Compound  Symmetry  Method  Heaviest directional mass among electrons and holes [mₑ]
Ag2SnTe2S  Cmc21  r2SCAN+rVV10  1.50